Calculated properties

compound & space group & system & method & mean outward shift of the defect site's first shell of neighbours [Å] & largest shift of a host atom [Å] \\
\hline
Nb2WSe2Te4 & P3m1 & neutral W-on-Te antisite (W_Te) (site 3 of 4), 36-atom host supercell & r2SCAN+rVV10 & -0.194 & 0.203 \\
MoVS2Se2 & P-6m2 & neutral vanadium-on-Mo antisite, 24-atom host supercell & r2SCAN+D3(BJ) & -0.050 & 0.050 \\
Ca3LaNi8 & R3m & neutral vacancy on the Ni sublattice (V_Ni) (site 1 of 4), 36-atom host supercell & r²SCAN & 0.065 & 0.115 \\
RbAgI2 & I-4m2 & neutral Rb vacancy, 36-atom cell & r²SCAN & 0.036 & 0.150 \\